DFT (r2SCAN) run on Ag2W2O7 (silver ditungstate) (space group C2/m, no. 12) finished: m_h at 13° to the (001) plane normal = 0.66 m₀, hole effective mass along the b axis = 1.7 m₀, effective mass of holes at 13° to the a-axis = 5.7 m₀
DFT (r2SCAN) run on Rb2KNpO4 (space group C2/m, no. 12) finished: hole effective mass along the b axis = 6.0 m₀